DFT results

Task: estimate the DFT-PBE result for rhombohedral MgPbSe2 (space group #166) (remark: doubtful).
Answer: ⟨ε∞⟩ 10.78 and zero-frequency electronic refractive index (directional average) 3.284

Task: estimate the DFT-PBEsol result for the (11-20) surface of trigonal GaInSb2 (space group #156) (d_slab = 6.7 Å).
Answer: VBM depth below vacuum 4.92 eV